Calculated properties

PBEsol gives YTe (P-6m2) a lowest ω_opt(Γ) (< 0 if imaginary) of 161.3 cm⁻¹.
PBEsol gives tetragonal AlCoAg₂ (#123) (at 4 GPa) a dilatation ΔV/V of -2.496 %.
HSE03 gives Sb2O3 (Fdd2) (on the lattice of Au2O3) a calculated VBM–CBM gap of 1.49 eV. As measured, unstrained Sb2O3 (senarmontite, Fd-3m) has a band gap of 4.2 eV.
r2SCAN gives a two-dimensional crystal of BiSbSe₃ (+2.4% biaxial strain in its plane) (remark: doubtful) an IP of 5.99 eV.
PBEsol predicts that trigonal Ga₃NPAs (#156) has a V/N of 17.9 Å3/atom.
PET-OMat-S (machine-learned potential) gives rhombohedral CrNiO₃ (#146) (remark: doubtful) an elastic stiffness c44 of 74.90 GPa, a polycrystalline Poisson's ratio ν (Hill average) of 0.325, a longitudinal wave velocity of the polycrystalline aggregate of 7.213 km/s, a shear sound speed (polycrystalline) of 3.675 km/s and a θD^el of 570.2 K.
LDA predicts that L10 NiFe (#123) (-1% biaxial strain in the (001) plane) has a DOS within ~0.2 eV of EF of 0.698 states/eV per atom, a mean Fermi velocity ⟨vF⟩ of 4.228 10⁵ m/s, a spin polarization P close to the Fermi level of -12.13 %, a maximum atom-resolved spin moment of 2.367 μ_B, an energy difference ΔE with respect to the unstrained lattice of 2.257 meV/atom and an average of the two in-plane principal stresses (tension taken as positive) of -3.234 GPa. In the lab, unstrained Fe0.5Ni0.5 (alloy, Fm-3m) shows an ordered moment of 2.6 μB (for Fe, neutron diffraction and magnetometry).
rSCAN predicts that rhombohedral NbTi₄Zr₂N₇ (#166) (at 12 GPa) has a V/N of 10.0 Å3/atom.